Calculated properties

With DD-RSH-CAM, we obtain for C in an interstitial position (C<sub>i</sub>) in Al<sub>7</sub>BN<sub>8</sub> in Cm, monoclinic (ordered alloy) a nearest-neighbour distance d<sub>NN</sub> of C (neighbour: N), charge +1 of 1.24 Å.